Simulation summary

| Crystal | Symmetry | System | Method | Result | experiment |
|---|---|---|---|---|---|
| monoclinic CrFeCl₄ | Cm, monoclinic | at the lattice parameters of CrFeBr₄ | rev-vdW-DF2 | net spin moment 1.32 μB/atom | - |
| cubic ScFe₂ | Fd3̄m, cubic | - | PET-OMat-S (machine-learned potential) | bulk modulus K 89 GPa | - |
| Sc2In2AlN5 | Imm2 | +2.25% shear strain between [100] and [010] | SevenNet-0 (machine-learned potential) | E(ε) − E(0) 2.007 meV/atom; shear component of the stress tensor 2.461 GPa | - |
| tetragonal KNbO₂S | P4mm, tetragonal | - | PBE | V/N 19.0 Å^3/atom | - |
| trigonal HfSi₃C₂Ge₂ | P3m1, trigonal | - | r2SCAN+rVV10 | N(E) within ~0.4 eV of EF 0.237 states/eV per atom | - |
| B2 potassium iodide | - | biaxial ε∥ = +2.4%, (110) plane | rSCAN | me* 0.30 m_e | unstrained KI (NaCl structure, Fm-3m): electron mass 0.398 m_e (band mass, not polaron mass) |
| GaBiI | P-3m1 | - | PBE+D3(BJ) | formation energy per atom -0.20 eV atom⁻¹ | - |
| trigonal Fe₅Pd | P3̄m1, trigonal | - | PBEsol | net spin moment 2.27 μB/atom | - |